DFT results

With DFT-r2SCAN, we obtain for cubic Ge (Fd$\bar{3}$m, cubic) (tensile loading in the [110] direction, uniaxial stress state) a min. Ge-Ge distance at max. stress (neighbors defined at zero strain) of 2.46 Å and a length of the longest original Ge–Ge bond at the stress maximum of 2.71 Å.